According to MACE-MPA-0 (machine-learned potential), Hf1 N3 Ti2 in P-3m1 has a bulk modulus of 255 GPa.
At the PET-OMat-S+D3(BJ) (machine-learned potential) level, Se11 Te1 in C2 shows a bulk modulus of 26 GPa.
According to MACE-MPA-0 (machine-learned potential), Cd4 Mg1 S5 Se1 Zn1 in Pm has a bulk modulus of 51 GPa.
At the LDA level, Br1 I1 In2 in Amm2 shows a bulk modulus of 25 GPa.
According to PET-MAD-S 1.6 (machine-learned potential), CaCdF4 in Pmmn has a bulk modulus of 97 GPa.
At the SevenNet-l3i5 (machine-learned potential) level, La1 Lu3 O14 Zr4 in R-3m shows a bulk modulus of 163 GPa.
At the MACE-MPA-0+D3(BJ) (machine-learned potential) level, In4Se3S in Pm shows a bulk modulus of 30 GPa.
At the PET-MAD-S 1.6+D3(BJ) (machine-learned potential) level, Ga1 N6 Sc5 in C2/m shows a bulk modulus of 210 GPa.